DFT results

r2SCAN+D3(BJ)-ATM predicts that Cs<sub>2</sub>Rb<sub>2</sub>Li<sub>2</sub>BiSb (space group Pm) has a ΔH<sub>f</sub> of -0.59 eV per atom.

r2SCAN+rVV10 predicts that V<sub>4</sub>C<sub>3</sub> (space group Cmmm) (remark: doubtful: it includes the strain energy of another functional's geometry) has a ΔH<sub>f</sub> of -0.63 eV per atom.

DFT (PBEsol) gives IrNi<sub>2</sub>Ag (space group R-3m) a ΔH<sub>f</sub> of 0.15 eV per atom.

rev-vdW-DF2 gives ScHfZr<sub>3</sub> (space group Cm) a ΔH<sub>f</sub> of 0.02 eV per atom.

optB86b-vdW gives FeCo<sub>2</sub>PdN (space group P4/mmm) a ΔH<sub>f</sub> of -0.12 eV per atom.

HSE06+D3(BJ) predicts that ordered YInSe<sub>1.5</sub>S<sub>1.5</sub> (space group Cm) has a ΔH<sub>f</sub> of -1.50 eV per atom.

optB86b-vdW predicts that Pt<sub>5</sub>Ga (space group P-62m) has a ΔH<sub>f</sub> of -0.20 eV per atom.

HSE06 hybrid DFT gives Ag5Li (space group Pmmm) a ΔH<sub>f</sub> of -0.08 eV per atom.

DFT (PBEsol) gives Au<sub>5</sub>BiF<sub>8</sub> (space group C2/m) a ΔH<sub>f</sub> of -0.87 eV per atom.

PET-OMat-S (machine-learned potential) predicts that InGaSc<sub>4</sub>N<sub>6</sub> (space group Cm) has a ΔH<sub>f</sub> of -1.23 eV per atom.

optB88-vdW predicts that Ti<sub>2</sub>ZnN (space group R-3m) has a ΔH<sub>f</sub> of -1.15 eV per atom.

r2SCAN meta-GGA gives SrPd<sub>2</sub>Sn<sub>2</sub> (space group C2/m) a ΔH<sub>f</sub> of -0.74 eV per atom.